crystal  system  functional  remark  result
MoO(N(CH3)2)* → MoO* + N(CH3)2* on the Mo(110) surface  -  r2SCAN+rVV10//rev-vdW-DF2  this method puts whole depositions too far uphill  reaction energy (each species adsorbed separately) 0.37 eV
clean (0001) surface of Ru  reaction F* + H* → HF (ligand's removal by adsorbed hydrogen; following HF → F* + H*), 1.01 nm² supercell  rev-vdW-DF2//r2SCAN+rVV10  not checked against measurements  reaction energy (to the separated products) 0.99 eV; reaction energy (to the adsorbed products, before desorption) 0.78 eV; desorption energy of the gaseous product 0.20 eV
fragmentation of surface-bound CH3NH2 into surface-bound CH3 and NH2 on the Si-terminated (021) plane of C49-type TiSi2 (a shortest, b longest)  -  r2SCAN+rVV10//rev-vdW-DF2  not checked against measurements  reaction energy (each species adsorbed separately) -1.88 eV
bare copper(111)  reaction Mo(MeCp)(CO)2(NO) → C8H6MoNO3* + H* (by C-H scission; Mo(MeCp)(CO)2(NO) = dicarbonyl(methylcyclopentadienyl)(nitrosyl)molybdenum), surface cell area 0.88 nm²  r2SCAN+rVV10  not checked against measurements  reaction energy (from the separated reactants to the adsorbed products) -0.81 eV
a-SiO2 with a surface OH coverage of 4.1 per nm²  reaction [C4H9O3P]H* + Hf(NMe2)4 → [C4H9O3P]Hf(NMe2)3* + HNMe2 (Hf(NMe2)4 = tetrakis(dimethylamido)hafnium) at a full inhibitor layer of butylphosphonic acid (bound by BuPO3H2 + OH* → PC4H10O3* + H2O; 3.4 per nm²), surface cell area 1.45 nm²  rev-vdW-DF2//r2SCAN+rVV10  not checked against measurements; a chelated product may be lower; one patch of a glass that a learned potential made; the slab has a lower form  reaction energy (from the separated reactants to the adsorbed products) -2.08 eV; reaction energy (from the separated reactants to the separated products) -1.67 eV
hydroxylated monoclinic HfO2(-111) with 2.3 terminal and 2.3 bridging OH/nm²  reaction O-H* + WF6 → O-WF5* + HF (first ligand exchange), 1.31 nm² supercell  HSE06-D3(BJ)//r2SCAN+rVV10  not checked against measurements  reaction energy (from the separated reactants to the separated products, at the best site found) -2.43 eV
elementary step Rh(CH2CHCH2)(CO)2* + * → Rh(CH2CHCH2)(CO)* + CO* on Rh(111)  -  rev-vdW-DF2  this method puts whole depositions too far uphill  reaction energy (each species adsorbed separately) -0.11 eV
CH3N(CH)CH2(ads) → CH3N(CH)CH(ads) + H(ads) on RhAl(110) with mixed Al/Rh termination  -  RPBE//rev-vdW-DF2  not checked against measurements  reaction energy (each species adsorbed separately) 0.43 eV
the reaction SiClF3* → SiClF2* + F* on Ni/Si-terminated NiSi(111)  -  rev-vdW-DF2  not checked against measurements  reaction energy (each species adsorbed separately) -1.12 eV